compound & symmetry & system & theory & remark & result \\
\hline
Ga5As2Sb3 (100) & I-4m2 & d_slab = 4.2 Å & hybrid DFT (HSE06) & - & computed E_gap 1.34 eV \\
Sr3NiAg (010) & C2/m & d_slab = 8.2 Å & DFT (PBEsol) & doubtful: the cells may differ in a second way, such as a distortion that only some of them made, so their differences needn't come from the stated change & specific surface energy 0.55 J/m2 \\
Zr4AlAs (101) & P4/mcc & d_slab = 6.3 Å & DFT (r2SCAN) & - & specific surface energy 1.82 J/m2 \\
MgLa14Bi & P4/mmm & neutral La interstitial, 32-atom cell, from the pure elements & DFT (PBEsol) & - & ΔE_f 1.19 eV \\
Pt5Cu7 & C2/m & (010) surface, 12.1 Å film & BEEF-vdW & - & work function φ 4.99 eV \\
Ir8In & I4/mmm & - & DFT (PBEsol) & - & bulk modulus K 323 GPa \\
SrCaZr2O6 & I-42m & - & hybrid DFT (HSE06) & - & mean atomic volume 13.5 Å^3/atom \\
Be6NiZn & R-3m & Al substitutional on Be (next to 10 Be, 1 Ni and 3 Zn), site fraction 1/24 & DFT (r2SCAN) & - & electronic DOS in a window of about ±0.4 eV centered on the Fermi energy 0.174 states/eV per atom \\
PtNiCuAl3 & P3m1 & - & DFT (PBEsol) & - & electronic DOS in a window of about ±0.4 eV centered on the Fermi energy 0.271 states/eV per atom \\
CdInSbSe & - & (11-20) film, about 9 Å thick (on the ordered crystal's own axes), with Bi for the outermost Sb & hybrid DFT (HSE06) & - & electron affinity 3.46 eV \\
BSi2P & I-42d & - & DFT (PBEsol) & without LO-TO splitting & highest optical phonon frequency at Γ 763 cm^-1 \\
Ag2CuInSe4 & I-42m & - & PET-OMAD-S (machine-learned potential) & - & single-crystal elastic constant C44 9.73 GPa; Poisson's ratio (Voigt–Reuss–Hill average) 0.376 \\
HgZnS2 (010) & Pna2_1 & d_slab = 15.9 Å & DFT-LDA & - & computed E_gap 1.02 eV \\
Ti3Sn & Cmcm & (110) surface, 15.0 Å film & hybrid DFT (HSE06) & doubtful: it includes the strain energy of another functional's geometry & specific surface energy 1.67 J/m2 \\
V3Sn & P4/mmm & neutral vanadium vacancy (site 1 of 2), 32-site supercell & HISS & - & electronic DOS in a window of about ±0.4 eV centered on the Fermi energy 0.538 states/eV per atom \\
BaMgPt2Al & I-4m2 & - & PET-OMAD-S (machine-learned potential) & without LO-TO splitting & highest optical phonon frequency at Γ 290 cm^-1 \\
BaAg2GeS4 & I222 & (001) surface, 4.0 Å film & hybrid DFT (HSE06) & - & specific surface energy 0.33 J/m2 \\
BaSrZnAl & R3m & K substitutional on Sr, site fraction 1/7 & r2SCAN+SOC & - & electronic DOS in a window of about ±0.4 eV centered on the Fermi energy 0.890 states/eV per atom \\
ScIn3Ga4O12 & C2/m & - & hybrid DFT (HSE06) & - & mixing energy relative to InGaO3 and ScGaO3 in the P63/mmc structure 7.083 meV atom⁻¹ \\
Ni3Sb (111) & Pm-3m & d_slab = 8.5 Å & PBEsol+DMFT & - & long-time d-shell moment in the paramagnet (maximum over sites) 0.161 μB; highest instantaneous on-site magnetic moment of the d electrons 0.998 μB; ratio of the quasiparticle effective mass to the band mass 1.628 \\
MgB2 & - & (10-11)-oriented film, roughly 11 Å in thickness, outermost Mg sites occupied by Au & hybrid DFT (HSE06) & - & work function φ 4.41 eV \\
WCr7 & R-3m & neutral H interstitial, 32-atom cell & r2SCAN+rVV10 & doubtful & electronic DOS in a window of about ±0.4 eV centered on the Fermi energy 0.255 states/eV per atom; total spin moment m_s of the cell 0.029 μB; largest atomic spin magnetic moment 2.014 μB \\
scheelite-type CaMoO4 & I4_1/a & Na substitutional on Ca, site fraction 1/8 & DFT-LDA & doubtful: the moment doesn't fit the electron count, so bands are partly filled on this k-mesh & total spin moment m_s of the cell 0.533 μB; largest atomic spin magnetic moment 0.031 μB \\
B2NP (110) & Pmc2_1 & d_slab = 12.5 Å & WC & doubtful: it includes the strain energy of another functional's geometry & specific surface energy 0.74 J/m2 \\